Relaxed structures from a DFT study of gaseous Ti(NHMe)(NMe2)3; name: tris(dimethylamido)(methylamido)titanium

They can include metastable forms and fragments. An ion may have rearranged or come apart. Learned potentials proposed many of the starting structures.

The neutral form of Ti(NHMe)(NMe2)3 (7 C, 22 H, 4 N and 1 Ti atoms, singlet), relaxed in ωB97X-D3(BJ):
34
pbc="F F F"
Ti 0.013 0.286 -0.015
C 2.624 1.693 -0.433
N 1.182 1.778 -0.27
H 2.964 2.032 -1.43
H 3.174 2.282 0.325
H 2.947 0.645 -0.32
H 0.853 2.735 -0.282
C 1.132 -2.379 0.893
N 0.884 -0.969 1.095
C 1.435 -0.457 2.335
H 2.218 -2.604 0.876
H 0.684 -2.991 1.7
H 0.7 -2.703 -0.065
H 2.534 -0.595 2.385
H 0.995 -0.96 3.219
H 1.232 0.623 2.43
C -1.623 -1.216 -2.001
N -0.359 -0.609 -1.645
C 0.636 -0.709 -2.692
H -2.057 -0.758 -2.913
H -1.511 -2.301 -2.202
H -2.348 -1.099 -1.182
H 0.86 -1.766 -2.941
H 0.306 -0.211 -3.625
H 1.579 -0.233 -2.378
C -2.244 0.495 2.03
N -1.607 0.831 0.779
C -2.338 1.791 -0.025
H -3.243 0.042 1.87
H -2.385 1.387 2.672
H -1.628 -0.231 2.582
H -3.347 1.422 -0.293
H -2.46 2.762 0.494
H -1.802 1.987 -0.972

The cation of Ti(NHMe)(NMe2)3 (7 C, 22 H, 4 N and 1 Ti atoms, charge +1, doublet), relaxed in ωB97X-D3(BJ):
34
pbc="F F F"
Ti 0.344 -0.262 -0.076
C 0.721 -2.705 1.514
N 0.776 -2.052 0.209
H 1.719 -3.029 1.854
H 0.329 -2.007 2.273
H 0.057 -3.585 1.501
H 1.132 -2.672 -0.51
C 1.589 0.683 2.528
N 0.859 0.88 1.287
C 0.479 2.265 1.035
H 1.9 -0.365 2.63
H 0.97 0.957 3.4
H 2.498 1.309 2.544
H -0.073 2.353 0.082
H 1.363 2.922 0.969
H -0.179 2.647 1.835
C 0.446 -0.656 -2.781
N 0.821 0.32 -1.762
C 1.523 1.481 -2.28
H -0.105 -1.501 -2.33
H 1.332 -1.069 -3.293
H -0.215 -0.203 -3.54
H 2.441 1.174 -2.811
H 0.891 2.043 -2.991
H 1.814 2.151 -1.461
C -2.54 -0.967 0.888
N -1.772 -0.156 -0.022
C -2.548 0.726 -0.854
H -1.887 -1.489 1.598
H -3.105 -1.72 0.308
H -3.277 -0.352 1.433
H -3.366 0.171 -1.348
H -3.022 1.501 -0.222
H -1.913 1.208 -1.608

The anion of Ti(NHMe)(NMe2)3 (7 C, 22 H, 4 N and 1 Ti atoms, charge -1, doublet), relaxed in ωB97X-D3(BJ):
34
pbc="F F F"
Ti 0.133 0.276 0.045
C 2.692 1.434 -1.179
N 1.496 1.663 -0.397
H 2.868 2.202 -1.966
H 3.628 1.378 -0.578
H 2.605 0.466 -1.706
H 1.569 2.531 0.123
C 1.544 -2.147 1.209
N 0.715 -1 1.469
C 0.641 -0.708 2.874
H 2.586 -2.027 1.594
H 1.148 -3.08 1.679
H 1.615 -2.331 0.123
H 1.642 -0.517 3.333
H 0.186 -1.54 3.464
H 0.025 0.191 3.047
C -0.797 -2.09 -1.608
N -0.195 -0.784 -1.614
C -0.154 -0.225 -2.939
H -1.836 -2.093 -2.016
H -0.225 -2.831 -2.218
H -0.848 -2.485 -0.578
H 0.457 -0.838 -3.645
H -1.164 -0.134 -3.406
H 0.288 0.786 -2.913
C -2.518 0.554 1.488
N -1.499 1.21 0.712
C -1.947 2.486 0.221
H -3.463 0.389 0.916
H -2.806 1.134 2.398
H -2.163 -0.434 1.829
H -2.863 2.411 -0.414
H -2.202 3.197 1.044
H -1.16 2.957 -0.391

The neutral form of Ti(NHMe)(NMe2)2 (5 C, 16 H, 3 N and 1 Ti atoms, doublet), relaxed in ωB97X-D3(BJ):
25
pbc="F F F"
Ti -0.244 -0.078 0.249
C -2.784 -1.743 0.023
N -1.889 -0.901 0.801
H -2.358 -1.92 -0.978
H -2.932 -2.737 0.483
H -3.782 -1.288 -0.123
H -2.244 -0.766 1.74
C 1.677 -0.171 -2.026
N 0.3 -0.143 -1.583
C -0.649 -0.17 -2.677
H 1.895 -1.075 -2.628
H 1.933 0.711 -2.647
H 2.363 -0.183 -1.162
H -0.564 -1.096 -3.28
H -1.683 -0.112 -2.297
H -0.507 0.688 -3.364
C 1.991 1.651 1.289
N 0.829 0.826 1.543
C 0.499 0.737 2.952
H 2.9 1.248 1.779
H 1.845 2.684 1.661
H 2.191 1.717 0.208
H -0.388 0.099 3.105
H 0.276 1.731 3.388
H 1.325 0.292 3.541

The cation of Ti(NHMe)(NMe2)2 (5 C, 16 H, 3 N and 1 Ti atoms, charge +1, singlet), relaxed in ωB97X-D3(BJ):
25
pbc="F F F"
Ti -0.023 -0.503 0.319
C -2.724 -1.546 0.044
N -1.756 -0.816 0.87
H -2.225 -1.969 -0.842
H -3.164 -2.385 0.604
H -3.536 -0.887 -0.303
H -2.165 -0.488 1.738
C 1.647 -0.211 -1.805
N 0.223 -0.295 -1.481
C -0.668 -0.203 -2.628
H 1.931 -1.001 -2.52
H 1.907 0.771 -2.237
H 2.267 -0.351 -0.898
H -0.494 -1.036 -3.329
H -1.716 -0.223 -2.302
H -0.495 0.745 -3.165
C 1.837 1.757 1.115
N 0.905 0.67 1.374
C 0.569 0.498 2.789
H 2.802 1.571 1.618
H 1.426 2.707 1.495
H 2.012 1.867 0.037
H -0.092 -0.376 2.936
H 0.052 1.387 3.189
H 1.48 0.318 3.383

The anion of Ti(NHMe)(NMe2)2 (5 C, 16 H, 3 N and 1 Ti atoms, charge -1, triplet), relaxed in ωB97X-D3(BJ):
25
pbc="F F F"
Ti -0.318 -0.846 0.018
C -2.911 -0.304 1.566
N -2.28 -0.638 0.305
H -2.131 -0.121 2.326
H -3.526 0.622 1.523
H -3.568 -1.105 1.972
H -2.976 -0.76 -0.421
C -0.168 -0.846 -3.014
N 0.545 -0.723 -1.774
C 1.946 -0.468 -1.982
H -0.096 0.071 -3.647
H 0.197 -1.691 -3.647
H -1.243 -1.025 -2.827
H 2.125 0.464 -2.57
H 2.458 -0.345 -1.013
H 2.462 -1.289 -2.534
C 0.595 1.83 1.029
N 0.648 0.41 1.245
C 1.452 0.082 2.388
H 1.601 2.281 0.847
H 0.16 2.387 1.896
H -0.03 2.061 0.148
H 1.483 -1.012 2.535
H 1.065 0.532 3.336
H 2.509 0.433 2.295
